Computed values

* adsorbate-free diamond(001)-2×1, neutral N atom on C's site, 1.01 nm² cell: rev-vdW-DF2//r2SCAN+rVV10 (remark: r2SCAN+rVV10 missed its lab check; a carrier lies partly on the slab's underside; a structure isn't fully relaxed; includes a rearrangement of the surface; its electronic state is in doubt; the reference's carrier lies at the surface, so it depends on that one's depth) segregation energy from layer 9 to layer 3 (beneath a dimer row), negative if favorable -1.85 eV